With r2SCAN+rVV10, we obtain for Rb2US4 in I4/mmm a mean electron mass of 2.30 m_e.
With r2SCAN shifted to the HSE06 gap, we obtain for ErCu3O2(SeO3)2Cl in Pmmn a refractive index at long wavelengths of 1.94, an electronic permittivity of 3.78, a refractive index at 589 nm of 1.99, a birefringence at long wavelengths of 0.067, a birefringence at 589 nm of 0.078 and a Abbe number of 25.
Calculations on CuSO4 in P-1 with DFT (r2SCAN) yield an electron mass (at 11° from [1−11]) of 7.7 m_e and an electron mass (at 18° from [110]) of 16 m_e.
Calculations on Ba2RhAuZn6 in No. 225 with DFT (r2SCAN) yield a mean Bader charge (Ba) of 1.25 e, a mean Bader charge (Rh) of -1.09 e, a mean Bader charge (Au) of -1.32 e and a mean Bader charge (Zn) of -0.01 e.